DFT results

rhombohedral lithium niobate in R3c, No. 161, Co_Li center
functional: r²SCAN with HSE06 band edges
remark: further charges may be stable
no. of unpaired electrons for defect charge +4: 2
no. of unpaired electrons for defect charge +3: 1
no. of unpaired electrons for defect charge +2: 0.00
no. of unpaired electrons for defect charge +1: 3
no. of unpaired electrons for defect charge 0: 2